{"compound": "IrNi5PtAg", "space_group": "I212121", "method": "PET-OMat-S (machine-learned potential)", "modulus of rigidity (Hill average) [GPa]": 72.25, "E_VRH [GPa]": 192.5, "highest Γ-point phonon frequency of the simulation cell [cm⁻¹]": 256.8, "mixing energy relative to IrNi6Ag and IrPt6Ag in the P4/mmm structure [meV per atom]": -16.05, "Poisson's ratio νH in the Hill approximation": 0.332, "longitudinal wave velocity of the polycrystalline aggregate [km/s]": 4.744}
{"compound": "(110) Zr2ZnIn surface", "space_group": "P4/mmm", "system": "6.4 Å thick film", "method": "r2SCAN", "remark": "doubtful", "D(E) averaged from about 0.2 eV below to about 0.2 eV above EF [states/eV per atom]": 0.964}
{"compound": "La3Al4Si6", "space_group": "P-3m1", "system": "Ba(La) (6-fold site), substituted fraction x = 1/12", "method": "r2SCAN", "D(E) averaged from about 0.4 eV below to about 0.4 eV above EF [states/eV per atom]": 0.312}
{"compound": "HfAuCu4", "space_group": "F-43m", "method": "PBEsol", "D(E) averaged from about 0.4 eV below to about 0.4 eV above EF [states/eV per atom]": 0.426}
{"compound": "Ag2Ga2SeTe3", "space_group": "C2", "system": "P(Te) (site 2 of 2), substituted fraction x = 1/12", "method": "MACE-MPA-0 (machine-learned potential)", "substitution energy E_sub [eV]": 0.59}
{"compound": "Mn4FeAl5", "space_group": "P4/mmm", "method": "MACE-MPA-0 (machine-learned potential)", "modulus of rigidity (Hill average) [GPa]": 73.40, "E_VRH [GPa]": 186.7, "elastic stiffness constant C11 [GPa]": 230.6, "elastic stiffness constant C12 [GPa]": 72.44, "elastic stiffness constant C13 [GPa]": 118.1, "elastic stiffness constant C33 [GPa]": 154.1}
{"compound": "TaW3S4Se4", "space_group": "Imm2", "system": "neutral Ta interstitial, 24-atom cell", "method": "r2SCAN+D3(BJ)", "D(E) averaged from about 0.4 eV below to about 0.4 eV above EF [states/eV per atom]": 0.268}
{"compound": "(11-20) 4H-elemental silver surface", "system": "5.7 Å thick film", "method": "HSE03", "calculated band gap [eV]": 0.00, "measured": "bulk Ag (Fm-3m): band gap = 0 eV (a metal, no gap)"}
{"compound": "MnSe (manganese(II) selenide)", "space_group": "P4/nmm", "system": "Bi(Mn), substituted fraction x = 1/16", "method": "PET-OMat-S (machine-learned potential)", "remark": "doubtful: it includes the strain energy of another functional's geometry", "substitution energy E_sub [eV]": 0.86}
{"compound": "PdAgF6", "space_group": "P-1", "system": "Cl(F) (site 1 of 6), substituted fraction x = 1/36", "method": "PBEsol", "substitution energy E_sub [eV]": 1.05}
{"compound": "RaSr3S4", "space_group": "Cmmm", "system": "neutral Sr vacancy (site 1 of 2), 32-atom cell", "method": "r2SCAN+D4", "total magnetization of the cell [Bohr magnetons]": 2, "largest local magnetic moment (spin contribution) [Bohr magnetons]": 0.326}
{"compound": "(110) Ti2CrAg surface", "space_group": "P4/mmm", "system": "6.4 Å thick film", "method": "PBEsol", "surface energy [J m⁻²]": 2.11}
{"compound": "Mn3CoSi", "space_group": "P213", "method": "r2SCAN", "remark": "doubtful", "B0 [GPa]": 154}
{"compound": "ordered Mg0.5Hg0.5Se", "space_group": "P1", "system": "neutral V(Se) (site 2 of 4), 32-atom supercell, elemental reference states", "method": "PET-MAD-S 1.6+D3(BJ) (machine-learned potential)", "formation enthalpy [eV]": 1.87}
{"compound": "Ag3Al", "space_group": "C2/c", "system": "(001) surface, 7.0 Å film", "method": "r2SCAN", "remark": "doubtful", "D(E) averaged from about 0.2 eV below to about 0.2 eV above EF [states/eV per atom]": 0.415}
{"compound": "Na2CN2 (sodium cyanamide)", "space_group": "C2/m", "system": "(010) surface plane, 4.9 Å thick film", "method": "HISS", "calculated band gap [eV]": 4.24}
{"compound": "La2Cs2SeSTe2", "space_group": "Pm", "method": "r2SCAN", "mixing energy relative to LaCsSeTe and LaCsSTe in the R3m structure [meV per atom]": 1.401}
{"compound": "Sr2GeO4 (strontium orthogermanate)", "space_group": "P21/c", "system": "Sn(Ge), substituted fraction x = 1/4", "method": "r2SCAN+D3(BJ)", "calculated largest energy gap near the Fermi level [eV]": 3.814, "calculated occupied-unoccupied gap [eV]": 3.814}
{"compound": "SrAu2In", "space_group": "P63/mmc", "method": "PBEsol", "B0 [GPa]": 60}
{"compound": "ScNi4Au", "space_group": "F-43m", "system": "neutral V(Sc), 24-atom supercell, elemental reference states", "method": "HSE06", "remark": "doubtful: it includes the strain energy of another functional's geometry", "formation enthalpy [eV]": 5.51}
{"compound": "CdGdPd2", "space_group": "Fm-3m", "method": "PBEsol", "net spin moment [μB per atom]": 1.78}
{"compound": "BaSrZnAl", "space_group": "R3m", "system": "neutral V(Sr), 28-atom supercell, elemental reference states", "method": "PBEsol", "formation enthalpy [eV]": 1.91}
{"compound": "SrCdAsI", "space_group": "R-3m", "system": "free-standing 2D crystal, 1 monolayer", "method": "r2SCAN+D4", "directionally averaged hole effective mass (harmonic mean) [m₀]": 0.249}
{"compound": "Al5Sb3Se3", "space_group": "Pmm2", "method": "PET-OMat-S (machine-learned potential)", "atomic volume [Å3/atom]": 29.3}
{"compound": "La4YSn3", "space_group": "I4/mcm", "system": "(101) surface, 11.1 Å film", "method": "r2SCAN+SOC", "D(E) averaged from about 0.2 eV below to about 0.2 eV above EF [states/eV per atom]": 1.005}
{"compound": "CrNi5", "space_group": "P4/mmm", "method": "SevenNet-l3i5 (machine-learned potential)", "elastic stiffness constant C44 [GPa]": 103.9, "Poisson's ratio νH in the Hill approximation": 0.339, "longitudinal wave velocity of the polycrystalline aggregate [km/s]": 6.102, "isotropic aggregate VS [km/s]": 3.012, "elastic Debye temperature θD [K]": 453.7}
{"compound": "Zr3Ru4Ga", "space_group": "P4/mmm", "method": "r2SCAN", "unit cell dimension a [Å]": 3.229, "cell length c [Å]": 12.59}
{"compound": "(10-10) ZrPo surface", "space_group": "P63/mmc", "system": "9.8 Å thick film", "method": "r2SCAN", "D(E) averaged from about 0.2 eV below to about 0.2 eV above EF [states/eV per atom]": 0.660}
{"compound": "(110) Rh2CuAl surface", "space_group": "Fm-3m", "system": "10.4 Å thick film", "method": "rev-vdW-DF2", "remark": "doubtful: it includes the strain energy of another functional's geometry", "surface energy [J m⁻²]": 2.14}
{"compound": "CsRb2Mg12As9", "space_group": "Cmmm", "method": "HSE06", "mean bond length at the Rb site for 20-fold coordination [Å]": 4.167}
{"compound": "HfTa3C2", "space_group": "C2/m", "method": "r2SCAN", "atomic volume [Å3/atom]": 14.3}
{"compound": "Ir4Pt5", "space_group": "I4/mmm", "system": "(100) surface, 16.5 Å film", "method": "HSE06", "calculated band gap [eV]": 0.00}